HSE06 run on CaCs2H2Cl2 [I4/mmm] finished: theoretical minimum vertical gap between the valence and conduction bands = 5.19 eV, calculated density = 3.09 g/cm^3, decomposition energy (negative if stable) = 74 meV per atom